Computed values

Calculations on rhombohedral Ga4PAs2Sb (R3m) (+3% biaxial strain in the (0001) plane, other dimensions held) with PBEsol yield an average distance from each atom to its closest neighbor of 2.473 Å, a smallest first-neighbour distance of phosphorus of 2.366 Å and a longest P bond length in the first coordination shell of 2.502 Å. Calculations on trigonal WMoN2 (P3m1) (-2.4% biaxial strain in the (0001) plane, other dimensions held) with PBE yield an average distance from each atom to its closest neighbor of 2.136 Å, a smallest first-neighbour distance of nitrogen of 2.114 Å and a longest N bond length in the first coordination shell of 2.218 Å.